{"compound": "NbTe3", "system": "substitutional Ta on the Nb site (Ta_Nb) in a sheet, 1 in every 8 substituted", "method": "DFT-PBEsol", "substitution energy E_sub [eV]": 0.33}
{"compound": "tetragonal As4BeMgSn2", "space_group": "I-4, tetragonal", "system": "substitutional Sr on the Mg site (Sr_Mg), 1 in every 4 substituted", "method": "MACE-MPA-0 (machine-learned potential)", "substitution energy E_sub [eV]": 0.23}
{"compound": "monoclinic ordered GeS0.375Te0.625", "space_group": "Pm, monoclinic", "system": "substitutional Sb on the Te site (Sb_Te) (site 1 of 5), 1 in every 10 substituted", "method": "DFT-r2SCAN", "remark": "doubtful: it includes the strain energy of another functional's geometry", "substitution energy E_sub [eV]": 0.58}
{"compound": "Ca3In12Sn", "space_group": "P4/mmm", "system": "Mg substituting for In (site 3 of 5), 1 in 24", "method": "SevenNet-l3i5 (machine-learned potential)", "substitution energy E_sub [eV]": 0.09}
{"compound": "AuCu5Zn2", "space_group": "Pbam", "system": "Ni substituting for Au, 1 in 4", "method": "DFT-HSE06", "substitution energy E_sub [eV]": 0.28}
{"compound": "HP2-S2Si", "system": "substitutional Ru on the Si site (Ru_Si) (site 1 of 3), 1 in every 12 substituted", "method": "DFT-PBEsol", "substitution energy E_sub [eV]": 2.65}
{"compound": "TiFePt2", "space_group": "P4/mmm", "system": "Ni substituting for Fe, 1 in 8", "method": "r²SCAN-L", "remark": "doubtful: it includes the strain energy of another functional's geometry", "substitution energy E_sub [eV]": -0.15}
{"compound": "B20 CoSi", "space_group": "P2_13, cubic", "system": "substitutional Mo on the Co site (Mo_Co), 1 in every 16 substituted", "method": "optB86b-vdW", "remark": "doubtful: it includes the strain energy of another functional's geometry", "substitution energy E_sub [eV]": 1.86}
{"compound": "trigonal CHfMoN", "space_group": "P31m, trigonal", "system": "substitutional W on the Mo site (W_Mo) (3-fold site), 1 in every 9 substituted", "method": "vdW-DF-cx", "remark": "doubtful: it includes the strain energy of another functional's geometry", "substitution energy E_sub [eV]": 0.14}
{"compound": "Pb3O4", "space_group": "Pbam", "system": "As substituting for Pb (site 1 of 2), 1 in 12", "method": "TPSS", "remark": "doubtful: it includes the strain energy of another functional's geometry", "substitution energy E_sub [eV]": -0.47}
{"compound": "trigonal Bi2Hf4PSb", "space_group": "P-3m1, trigonal", "system": "substitutional Ga on the Sb site (Ga_Sb), 1 in every 4 substituted", "method": "DFT-r2SCAN", "remark": "doubtful", "substitution energy E_sub [eV]": -0.14}
{"compound": "tetragonal As2Cd", "space_group": "I4_122, tetragonal", "system": "substitutional Au on the As site (Au_As), 1 in every 16 substituted", "method": "SCAN+rVV10", "remark": "doubtful: it includes the strain energy of another functional's geometry", "substitution energy E_sub [eV]": 1.16}
{"compound": "monoclinic AgBi2IrO8", "space_group": "P2/m, monoclinic", "system": "substitutional Te on the Bi site (Te_Bi), 1 in every 4 substituted", "method": "DFT-r2SCAN", "remark": "doubtful", "substitution energy E_sub [eV]": -0.32}
{"compound": "tetragonal AgInTe2", "space_group": "I-42d, tetragonal", "system": "substitutional Pt on the Ag site (Pt_Ag), 1 in every 8 substituted", "method": "DFT-PBEsol", "substitution energy E_sub [eV]": 0.73}
{"compound": "monoclinic Li2O4Rb2Th", "space_group": "C2/m, monoclinic", "system": "substitutional F on the O site (F_O) (4-fold site), 1 in every 16 substituted", "method": "DFT-PBEsol", "substitution energy E_sub [eV]": 0.83}
{"compound": "tetragonal Na3S4Ta", "space_group": "I-42m, tetragonal", "system": "substitutional Nb on the Ta site (Nb_Ta), 1 in every 5 substituted", "method": "MACE-MPA-0 (machine-learned potential)", "substitution energy E_sub [eV]": 0.32}